DFT results

| Compound | Space group | System | Theory | Result | measured |
|---|---|---|---|---|---|
| HfZrMoN3 | P63mc | W substituting for Mo, 1 in 8 | DFT (PBEsol) | substitution energy 0.14 eV | - |
| SrCuBiS3(010) | No. 11 | 5.9 Å thick | DFT (r2SCAN) | surface energy per unit area 0.69 J/m2 | - |
| MgZnSiO4 | No. 10 | - | mBEEF | CBM effective mass 0.38 m_0 | - |
| Ba6NO3F2 | No. 12 | neutral barium-site vacancy (site 2 of 2), 36-atom supercell, referenced to the pure elements | r2SCAN+D4 | defect formation energy 0.83 eV | - |
| Ba2AuN | R-3m | (11-20) surface, 14.0 Å film | HSE12s+SOC | calculated VBM–CBM gap 1.01 eV | - |
| Ta2Co2AlSb | No. 122 | - | DFT (PBEsol) | volume 16.2 Å³ per atom | - |
| Ru5Pt4 | I4/mmm | (001) surface, 5.7 Å film | DFT (LDA) | work function 5.21 eV | - |
| Cd3Hg2Zn2S7 | No. 160 | - | DFT (PBEsol) | bulk modulus B0 64 GPa | - |
| TiVGe(001) | No. 139 | 20.8 Å thick | DFT (PBEsol) | work function 3.56 eV | - |
| AgPbAsS3(001) | No. 14 | 3.6 Å thick | hybrid DFT (HSE06) | electron affinity χ 3.29 eV | - |
| CdPbAsSb | No. 24 | - | PET-MAD-S 1.6 (machine-learned potential) | Hill shear modulus 15.76 GPa; Young's modulus E in the Hill approximation 42.06 GPa; maximum zone-centre vibrational frequency of the computational cell 186.6 cm^-1; Voigt-Reuss-Hill Poisson ratio ν_VRH 0.334; speed of sound (longitudinal, polycrystalline) 3.125 km/s; transverse sound velocity vt of the polycrystalline aggregate 1.559 km/s | - |
| tetragonal germanium phosphide(110) | - | 10.0 Å thick | DFT (LDA) | DOS within ~0.2 eV of EF 0.358 states/eV per atom | - |
| lithium chloride | No. 216 | zinc substituting for lithium, substituted fraction x = 1/27 | hybrid DFT (HSE06) | calculated widest band gap in the vicinity of the Fermi level 4.401 eV; calculated E_gap (HOMO-LUMO) 1.352 eV; M_tot per cell 1 μ_B; maximum site-projected spin moment 0.373 μ_B | undoped LiCl (rock salt, Fm-3m): band gap = 9.4 eV (mostly low-temperature values) |
| In7AlSb8 | Amm2 | neutral Al interstitial, 32-atom cell | DFT (PBEsol) | calculated E_gap (HOMO-LUMO) 0.000 eV | - |
| D019 WIr3 | - | palladium substituting for iridium, substituted fraction x = 1/18 | hybrid DFT (HSE06) | DOS within ~0.4 eV of EF 0.447 states/eV per atom | - |
| La2VPt3Si4 | No. 115 | - | HSEsol | DOS within ~0.4 eV of EF 0.341 states/eV per atom; spin polarization near the Fermi level -5.36 %; maximum site-projected spin moment 2.303 μ_B | - |